{"formula": "TaSn2", "sg": "Fddd, orthorhombic", "case": "(100) slab, 4.2 Å film", "xc": "PBEsol", "density of states within about 0.2 eV of the Fermi level [states/eV per atom]": 1.002}
{"formula": "CrRh", "sg": "P4/mmm, tetragonal", "xc": "HSE06", "density of states within about 0.2 eV of the Fermi level [states/eV per atom]": 0.482, "mean Fermi velocity [10⁵ m/s]": 6.963}
{"formula": "Ba2NiGe", "sg": "R3m, rhombohedral", "xc": "PBEsol", "density of states within about 0.2 eV of the Fermi level [states/eV per atom]": 0.812, "mean Fermi velocity [10⁵ m/s]": 2.707, "shear modulus (Hill average) [GPa]": 5.55, "Young's modulus (Hill average) [GPa]": 14.93, "elastic constant C11 [GPa]": 42.37, "elastic constant C12 [GPa]": 20.03}
{"formula": "LaCuGa", "sg": "P-62m", "case": "(10-10) surface, 12.2 Å film", "xc": "r2SCAN", "density of states within about 0.2 eV of the Fermi level [states/eV per atom]": 0.717}
{"formula": "NbRhAu", "sg": "I4mm", "case": "(110) surface, 11.9 Å film", "xc": "LDA", "density of states within about 0.2 eV of the Fermi level [states/eV per atom]": 0.674}
{"formula": "Ti4IrCu", "sg": "P4/mmm, tetragonal", "xc": "r2SCAN", "density of states within about 0.2 eV of the Fermi level [states/eV per atom]": 0.501}
{"formula": "MgY4Te5", "sg": "I4/m, tetragonal", "case": "(100) slab, 9.6 Å film", "xc": "r2SCAN", "density of states within about 0.2 eV of the Fermi level [states/eV per atom]": 0.503}
{"formula": "HoPd2Si2", "sg": "I4/mmm, tetragonal", "xc": "r2SCAN", "density of states within about 0.2 eV of the Fermi level [states/eV per atom]": 0.696, "spin polarisation near the Fermi level [%]": -34.35, "largest spin moment on one atom [μB]": 3.921, "observed": "ordered moment 7.7 μB (for Ho)"}
{"formula": "CoNi2", "case": "(0001) film, about 12 Å thick ({111} on the underlying cubic axes), with Cu for the outermost Ni", "xc": "PBEsol+SOC", "density of states within about 0.2 eV of the Fermi level [states/eV per atom]": 1.049, "largest spin moment on one atom [μB]": 1.587, "largest orbital moment on one atom, in size [μB]": 0.072}
{"formula": "IrAl2", "sg": "P-62m", "case": "(10-10) surface, 18.4 Å film", "xc": "HSE06", "density of states within about 0.2 eV of the Fermi level [states/eV per atom]": 0.266}
{"formula": "nickel bismuthide", "sg": "Cmcm, orthorhombic", "case": "(100) slab, 5.5 Å film", "xc": "MS-PBEl", "remark": "doubtful", "density of states within about 0.2 eV of the Fermi level [states/eV per atom]": 0.536}
{"formula": "YMnAu4", "sg": "P4/mmm", "case": "(110) surface, 5.0 Å film", "xc": "r2SCAN", "remark": "doubtful", "density of states within about 0.2 eV of the Fermi level [states/eV per atom]": 0.530, "spin polarisation near the Fermi level [%]": -26.37}